Computed values

| crystal | space group | case | theory | remark | result |
|---|---|---|---|---|---|
| β-Ga2O3 | C2/m, monoclinic | vanadium dopant on a Ga site, charge +1, spin 1/2, on the Ga site with 6 O at a mean 2.00 Å, about Cs symmetry, nucleus: V with 6 O at 1.87 to 2.07 Å, part of the defect and with the most spin | r2SCAN on HSE06 geometries | - | integrated spin magnetization in the atom's Voronoi volume 0.990 electrons |
| zinc-blende GaAs | F-43m | N on As's site next to Si on Ga's site, charge 0, spin 1/2, about Cs symmetry, nucleus: Si with 1 N at 1.83 Å and 3 As at 2.45 to 2.46 Å, part of the defect and with the most spin | PBEsol on HSE06 geometries | this charge is never the stable one; probably depends on the cell's size | integrated spin magnetization in the atom's Voronoi volume 0.075 electrons |
| diamond cubic Si | - | substitutional Te next to an O interstitial, charge +1, spin 1/2, about Cs symmetry, nucleus: Si with 4 Si at 2.35 to 2.36 Å, 5.78 Å from the atom with the most spin, mean of 2 alike | r2SCAN on HSE06 geometries | probably depends on the cell's size | integrated spin magnetization in the atom's Voronoi volume 0.006 electrons |
| rutile SnO2 | - | Ga dopant on a Sn site next to a Ga dopant on a Sn site, charge -1, spin 1/2, about Cs symmetry, nucleus: Sn with 6 O at 2.04 to 2.18 Å, 2.18 Å from the atom with the most spin | HSE | - | integrated spin magnetization in the atom's Voronoi volume -0.006 electrons; atomic s spin population ρs (PAW sphere) -0.004 electrons; p contribution to the site's PAW-sphere spin magnetisation -0.007 electrons; integrated d spin density inside the atomic PAW sphere -0.002 electrons; f-orbital spin population in the atom's PAW sphere 0.001 electrons |
| 4H-SiC | P63mc | S on C's site next to Ti on Si's site, 4H polytype, charge +1, spin 1/2, on the quasi-cubic site of C and the quasi-cubic site of Si, about Cs symmetry, nucleus: Ti with 4 C at 1.97 to 2.40 Å, 1 S at 2.39 Å and 1 Si at 2.64 Å, part of the defect and with the most spin | PBEsol on HSE06 geometries | not fully relaxed | integrated spin magnetization in the atom's Voronoi volume 0.575 electrons |
| o-HfO2 | Pca2_1, orthorhombic | La dopant on a Hf site, charge +2, spin 3/2, about C1 symmetry, nucleus: Hf with 7 O at 2.01 to 2.21 Å, 2.19 Å from the atom with the most spin | HSE | a lower, rearranged state exists; the ground state is unsure; the defect's images may have set the spin's place; the electron may be partly the host's own | integrated spin magnetization in the atom's Voronoi volume -0.024 electrons; atomic s spin population ρs (PAW sphere) -0.001 electrons; p contribution to the site's PAW-sphere spin magnetisation -0.001 electrons; integrated d spin density inside the atomic PAW sphere -0.023 electrons |
| cubic Y2O3 | - | Ca dopant on an Y site next to a Ge dopant on an Y site, charge +1, spin 1/2, on the Y site with 6 O at a mean 2.28 Å and the Y site with 6 O at a mean 2.28 Å, about C1 symmetry, nucleus: Y with 6 O at 2.19 to 2.43 Å, 2.29 Å from the atom with the most spin | DD-PBE0 on HSE06 geometries | - | integrated spin magnetization in the atom's Voronoi volume -0.007 electrons |
| HfSiO4 | I41/amd | Al on Si's site next to Al on Si's site, charge -1, spin 1/2, about Cs symmetry, nucleus: Hf with 8 O at 2.07 to 2.32 Å, 2.19 Å from the atom with the most spin | r2SCAN on HSE06 geometries | this charge is never the stable one | integrated spin magnetization in the atom's Voronoi volume -0.012 electrons |